DFT results

Nd2Bi [I4/mmm, no. 139] was studied in r2SCAN+rVV10, where its bulk modulus equals 58 GPa.
K2TlRuCl6 [P-1, no. 2] was studied in r2SCAN+rVV10, where its field gradient Vzz (Ru) equals -20.8 ×10²¹ V/m², its field gradient's asymmetry (Ru) equals 0.20, its quadrupole coupling size (Ru) equals 232 MHz and its highest NQR line (Ru) equals 68.9 MHz.
Within r2SCAN+rVV10, CsLaGeSe4 [P21, no. 4] is found to have a mean electron effective mass of 0.89 m_e.
Within r2SCAN meta-GGA, Y7Pd2Te2 [Imm2, no. 44] is found to have a states at the Fermi level of 0.73 per eV per atom.
Pd4In3Ga [P4/mmm, no. 123] was studied in r2SCAN meta-GGA, where its absorption of a small sphere in water (400 to 700 nm) equals 28 μm²/μm³ and its absorption of a small sphere in water (700 to 1350 nm) equals 4.2 μm²/μm³.
Hf3B3C [Cmcm, no. 63] was studied in r2SCAN meta-GGA, where its mean Bader basin volume (Hf) equals 12.1 Å³, its mean Bader basin volume (B) equals 10.2 Å³ and its mean Bader basin volume (C) equals 14.1 Å³.
BaCoN [Pnma, no. 62] was studied in r2SCAN meta-GGA, where its mean Bader basin volume (Ba) equals 27.1 Å³, its mean Bader basin volume (Co) equals 19.6 Å³ and its mean Bader basin volume (N) equals 15.4 Å³.
Within r2SCAN meta-GGA, CaCd4 [Immm] is found to have a width of hyperbolic range of 0.00 eV and a mean interband ε2 from 800 to 2500 nm of 31.